{"formula": "iridium monosilicide", "sg": "Pnma", "case": "point defect Oᵢ, most stable site, O taken from O2 gas", "xc": "RPBE on rescaled r2SCAN geometries", "remark": "not checked against measurements", "dissolution energy neglecting zero-point vibrations [eV]": 0.51, "ZPE-corrected solution energy (ZPE from r2SCAN) [eV]": 0.57}
{"formula": "amorphous SiOCN with 11% H (modelled as Si40O40N18C10H14)", "case": "one H2O molecule, at one cell's lowest site, centred 1.99 Å from the nearest atom of the undisturbed glass, closest contact H to N 1.83 Å", "xc": "r2SCAN+rVV10", "remark": "not checked against measurements; the glass is a bond-switching model; for the intact gas, which may also react with the glass", "energy of solution from the gas phase (negative if energetically favourable) [eV]": -0.74, "change in zero-point energy on dissolution [eV]": 0.09}
{"formula": "platinum dialuminide", "sg": "Fm-3m", "case": "oxygen trapped by the platinum vacancy, O next to 3 Al, including the vacancy's formation, O taken from H2O with release of H2, removed Pt referred to the pure element", "xc": "r2SCAN+rVV10 on rescaled r2SCAN geometries", "remark": "not checked against measurements", "dissolution energy neglecting zero-point vibrations [eV]": 2.14, "ZPE-corrected solution energy (ZPE from r2SCAN) [eV]": 1.90}
{"formula": "ditantalum carbide", "sg": "P-3m1", "case": "point defect Moᵢ", "xc": "optB86b-vdW on r2SCAN geometries", "remark": "not checked against measurements", "heat of solution of Mo from bulk molybdenum [eV]": 7.20}
{"formula": "Ta₄N₃", "sg": "I4/mmm", "case": "point defect Ru_{N}, an ordered alloy, the lowest of the inequivalent sites, rich limits set by the pure elements or spontaneous vacancies, ignoring other compounds", "xc": "RPBE on r2SCAN geometries", "remark": "not checked against measurements", "E_sol(Ru), Ta-rich, μ_Ru = E_bulk(Ru) [eV]": 5.54, "E_sol(Ru), N-rich, μ_Ru = E_bulk(Ru) [eV]": 5.65}
{"formula": "interstitial Ag in amorphous Ta₄N₅", "case": "relaxed from the largest voids, mean over sites", "xc": "RPBE on r2SCAN geometries", "remark": "not checked against measurements; a learned potential made the glass; the glass settled further at some sites", "heat of solution relative to bulk Ag [eV]": 1.43}
{"formula": "a-SiOₓ, x = 1.75, with a single Al interstitial", "case": "charge +3, Fermi level at mid-gap, mean over cells' lowest sites", "xc": "PBEsol on r2SCAN geometries", "remark": "not checked against measurements; the glass is a bond-switching model", "heat of solution relative to bulk Al [eV]": 5.88, "solution energy referenced to the isolated Al atom [eV]": 2.07}
{"formula": "an extra Ni atom in hydrogenated amorphous silicon carbonitride (SiCN:H) with 39% H", "case": "charge +3, Fermi level at mid-gap, mean over cells' lowest sites", "xc": "PBEsol on r2SCAN geometries", "remark": "not checked against measurements; the glass is a bond-switching model; charge or spin leaves the guest in some cells; the glass settled further in some cells; this method may prefer other sites", "heat of solution relative to bulk Ni [eV]": 6.99, "solution energy referenced to the isolated Ni atom [eV]": 1.53}
{"formula": "fluorosilicate glass (SiOF) with 7% F (modelled as Si36F8O68)", "case": "one H2 molecule, at one cell's lowest site, centred 2.97 Å from the nearest atom of the undisturbed glass, closest contact H to F 2.71 Å", "xc": "rev-vdW-DF2 on r2SCAN+rVV10 geometries", "remark": "not checked against measurements; the glass is a bond-switching model", "energy of solution from the gas phase (negative if energetically favourable) [eV]": -0.14}
{"formula": "purple gold", "sg": "Fm-3m", "case": "carbon trapped by the aluminum vacancy, C next to 4 Al and 1 Au, host Au displaced off the lattice sites, including the vacancy's formation, C taken from CH4 with release of H2, removed Al referred to the pure element", "xc": "RPBE on rescaled r2SCAN geometries", "remark": "not checked against measurements", "dissolution energy neglecting zero-point vibrations [eV]": 4.88, "ZPE-corrected solution energy (ZPE from r2SCAN) [eV]": 4.31}
{"formula": "non-crystalline Al₂O₃", "case": "one Ar atom, at one cell's lowest site, centred 2.48 Å from the nearest atom of the undisturbed glass, closest contact Ar to O 2.66 Å", "xc": "PBE0-D3(BJ) on r2SCAN+rVV10 geometries", "remark": "not checked against measurements; a learned potential made the glass; bonds of the glass change; counted from a lower form of the glass", "energy of solution from the gas phase (negative if energetically favourable) [eV]": 1.39}
{"formula": "iridium", "sg": "Fm-3m", "case": "point defect Heᵢ, most stable site, He taken from He gas", "xc": "RPBE on rescaled r2SCAN geometries", "remark": "not checked against measurements", "dissolution energy neglecting zero-point vibrations [eV]": 6.62, "ZPE-corrected solution energy (ZPE from r2SCAN) [eV]": 6.73}
{"formula": "Sn_i in a-SiN:H ([H] = 20 at.%)", "case": "charge +4, Fermi level at mid-gap, mean over cells' lowest sites", "xc": "r2SCAN+rVV10 on r2SCAN geometries", "remark": "not checked against measurements; the glass is a bond-switching model; the guest binds to a flaw of the glass in some cells", "heat of solution relative to bulk Sn [eV]": 7.59, "solution energy referenced to the isolated Sn atom [eV]": 4.20}
{"formula": "tantalum mononitride", "sg": "P-6m2", "case": "point defect Coᵢ", "xc": "optB86b-vdW on r2SCAN geometries", "remark": "not checked against measurements", "heat of solution of Co from bulk cobalt [eV]": 6.33}
{"formula": "hydrogenated amorphous silicon-carbon alloy (a-SiC:H) with 42 at.% H (model composition Si₄₀C₄₄H₆₀)", "case": "one Xe atom, at one cell's lowest site, centred 2.2 Å from the nearest atom of the undisturbed glass, closest contact Xe to H 2.53 Å", "xc": "r2SCAN+rVV10", "remark": "not checked against measurements; the glass is a bond-switching model", "energy of solution from the gas phase (negative if energetically favourable) [eV]": 0.66, "change in zero-point energy on dissolution [eV]": 0.02}
{"formula": "Nb2N", "sg": "P-31m", "case": "interstitial W", "xc": "RPBE on r2SCAN geometries", "remark": "not checked against measurements; a lower, disordered structure isn't counted; it pushes an atom of N off its site", "heat of solution of W from bulk tungsten [eV]": 7.43}
{"formula": "titanium mononitride", "sg": "Fm-3m", "case": "fluorine trapped by the nitrogen vacancy, F next to 6 Ti and 12 N, including the vacancy's formation, F taken from HF with release of H2, removed N referred to the pure element", "xc": "PBEsol on rescaled r2SCAN geometries", "remark": "not checked against measurements", "dissolution energy neglecting zero-point vibrations [eV]": 2.67, "ZPE-corrected solution energy (ZPE from r2SCAN) [eV]": 2.60}
{"formula": "hafnium metal", "sg": "P6₃/mmc", "case": "one hydrogen atom captured by a single vacancy, H next to 3 Hf, including the vacancy's formation, H taken from H2 gas", "xc": "r2SCAN+rVV10 on rescaled r2SCAN geometries", "remark": "not checked against measurements", "dissolution energy neglecting zero-point vibrations [eV]": 1.72, "ZPE-corrected solution energy (ZPE from r2SCAN) [eV]": 1.79}
{"formula": "non-crystalline HfSiO₄", "case": "one He atom, at one cell's lowest site, centred 3.04 Å from the nearest atom of the undisturbed glass, closest contact He to O 3.04 Å", "xc": "r2SCAN+rVV10", "remark": "not checked against measurements; a learned potential made the glass", "energy of solution from the gas phase (negative if energetically favourable) [eV]": -0.05, "change in zero-point energy on dissolution [eV]": 0.02}
{"formula": "Fe", "sg": "Im-3m", "case": "interstitial C, ferromagnetic, most stable site, C next to 6 Fe, C taken from diamond", "xc": "PBEsol on rescaled RPBE geometries", "remark": "the same calculation in RPBE missed its lab check on heats of solution", "dissolution energy neglecting zero-point vibrations [eV]": 0.82}
{"formula": "amorphous silicon oxycarbide with 9% C and no H (modelled as Si42C10O64)", "case": "one CO2 molecule, at one cell's lowest site, centred 2.9 Å from the nearest atom of the undisturbed glass, closest contact C to O 2.88 Å", "xc": "PBE0-D3(BJ) on r2SCAN+rVV10 geometries", "remark": "not checked against measurements; the glass is a bond-switching model; for the intact gas, which may also react with the glass", "energy of solution from the gas phase (negative if energetically favourable) [eV]": -0.47}
{"formula": "copper dialuminide", "sg": "I4/mcm", "case": "fluorine trapped by the aluminum vacancy, F next to 2 Al, including the vacancy's formation, F taken from HF with release of H2, removed Al referred to the pure element", "xc": "PBEsol on rescaled r2SCAN geometries", "remark": "not checked against measurements", "dissolution energy neglecting zero-point vibrations [eV]": 0.82, "ZPE-corrected solution energy (ZPE from r2SCAN) [eV]": 0.76}
{"formula": "titanium monocarbide", "sg": "Fm-3m", "case": "point defect Au_{C}", "xc": "PBEsol on r2SCAN geometries", "remark": "not checked against measurements", "dissolution energy of Au with bulk Au and diamond as reference states [eV]": 4.86}
{"formula": "Al_i in a-SiN:H ([H] = 20 at.%)", "case": "charge 0, mean over cells' lowest sites", "xc": "r2SCAN", "remark": "not checked against measurements; the glass is a bond-switching model; an electronic state is unsure; charge or spin leaves the guest in some cells; the guest binds to a flaw of the glass in some cells", "heat of solution relative to bulk Al [eV]": 0.15, "solution energy referenced to the isolated Al atom [eV]": -3.44}
{"formula": "rhodium aluminide", "sg": "Pm-3m", "case": "fluorine trapped by the rhodium vacancy, F next to 2 Al, including the vacancy's formation, F taken from HF with release of H2, removed Rh referred to the pure element", "xc": "PBEsol on rescaled r2SCAN geometries", "remark": "not checked against measurements", "dissolution energy neglecting zero-point vibrations [eV]": 2.82, "ZPE-corrected solution energy (ZPE from r2SCAN) [eV]": 2.74}
{"formula": "scandium trialuminide", "sg": "Pm-3m", "case": "nitrogen trapped by the aluminum vacancy, N next to 3 Al and 2 Sc, including the vacancy's formation, N taken from N2 gas, removed Al referred to the pure element", "xc": "r2SCAN", "remark": "not checked against measurements", "dissolution energy neglecting zero-point vibrations [eV]": 0.19, "ZPE-corrected solution energy [eV]": 0.21}
{"formula": "an extra Pb atom in amorphous Al2O3", "case": "charge +4, Fermi level at mid-gap, mean over cells' lowest sites", "xc": "r2SCAN+rVV10 on r2SCAN geometries", "remark": "not checked against measurements; a learned potential made the glass", "heat of solution relative to bulk Pb [eV]": 6.78, "solution energy referenced to the isolated Pb atom [eV]": 3.69}
{"formula": "an extra Mo atom in amorphous TiO2", "case": "charge +3, Fermi level at mid-gap, mean over cells' lowest sites", "xc": "HSE06 on r2SCAN geometries", "remark": "not checked against measurements; a learned potential made the glass", "solution energy referenced to the isolated Mo atom [eV]": -8.49}
{"formula": "interstitial Rh in amorphous Ti₃₈B₂₅N₃₇", "case": "relaxed from the largest voids, mean over sites", "xc": "PBEsol on r2SCAN geometries", "remark": "not checked against measurements; a learned potential made the glass", "heat of solution relative to bulk Rh [eV]": -0.12}
{"formula": "interstitial Rh in amorphous Al₂O₃", "case": "charge +2, Fermi level at mid-gap, mean over cells' lowest sites", "xc": "DD-PBE0 on r2SCAN geometries", "remark": "not checked against measurements; a learned potential made the glass", "solution energy referenced to the isolated Rh atom [eV]": -1.94}
{"formula": "an extra Ga atom in porous organosilicate glass (SiCOH) with two methyl groups to three Si", "case": "charge +1, Fermi level at mid-gap, mean over cells' lowest sites", "xc": "HSE06 on r2SCAN geometries", "remark": "not checked against measurements; the glass is a bond-switching model", "solution energy referenced to the isolated Ga atom [eV]": -1.63}
{"formula": "an extra Ru atom in amorphous W4N", "case": "relaxed from the largest voids, mean over sites", "xc": "r2SCAN", "remark": "not checked against measurements; a learned potential made the glass", "heat of solution relative to bulk Ru [eV]": 1.03}